Simulation summary

* NaNiO2 [P21/c], (010) surface, 9.0 Å film: hybrid DFT (HSE06) calculated band gap 1.76 eV
* TaNb3Ni4Pt4 intermetallic [Pmm2]: optB88-vdW (remark: doubtful: it includes the strain energy of another functional's geometry) energy of formation -0.49 eV per atom
* Mg4ZrTiO8 (magnesium zirconium titanium oxide) [P-1]: DFT-PBEsol energy of formation -2.90 eV per atom
* MgCuSb (magnesium copper antimonide) [P6_3mc], (10-10) surface, 3.7 Å thin film: DFT (r2SCAN) work function 4.49 eV
* LaIrAl intermetallic [Pnma]: DFT (r2SCAN) energy of formation -0.89 eV per atom
* Co3Si7 (cobalt silicide) [Im-3m]: DFT (r2SCAN) lattice constant a 7.909 Å
* WMo2Se3Te3 [Cm], 2D sheet, 2-layer: vdW-DF-cx (remark: doubtful) electron affinity 3.58 eV
* Sc3InGaN5 [R3m], neutral N vacancy (site 4 of 5), 40-atom cell, from the pure elements: r2SCAN+D3(BJ)-ATM (remark: doubtful: it includes the strain energy of another functional's geometry) defect formation energy 3.04 eV
* In3AlP2Sb2 [Cmm2], Sn substituting for Sb, site fraction 1/8: hybrid DFT (HSE06) (remark: doubtful: the cell isn't fully relaxed) substitution energy 1.27 eV
* Ba2OsRhO6 (barium osmium rhodium oxide) [R-3]: hybrid DFT (HSE06) net moment 0.30 μB per atom
* W3MoGe2Si6 [C2/m], Al substituting for Si (next to 3 Mo, 5 Si and 2 W), 1 in 18: OFR2 (remark: doubtful: it includes the strain energy of another functional's geometry) substitution energy -0.03 eV
* In5Ga3As8 (indium gallium arsenide) [Pm], neutral antisite Ga on the In sublattice (site 2 of 5), vs. pure elements, 32 atoms/cell: WC (remark: doubtful: it includes the strain energy of another functional's geometry) defect formation energy -0.21 eV
* C [P6/mmm], N substituting for C, 1 in 36: DFT (r2SCAN) (remark: doubtful) net spin moment of the cell 0.375 μB, largest spin moment on one atom 0.035 μB
* In2Ga6AsPSb6 [Imm2]: hybrid DFT (HSE06) volume 28.4 Å³ per atom
* Sr2CaIn4O9 [R32]: DFT (r2SCAN) (remark: doubtful) hole mass (harmonic mean over directions) 1.548 m_e
* La4Te3S [R-3m], (11-20) surface, 10.9 Å film: r2SCAN+rVV10 (remark: doubtful: it includes the strain energy of another functional's geometry) surface energy 0.97 J/m²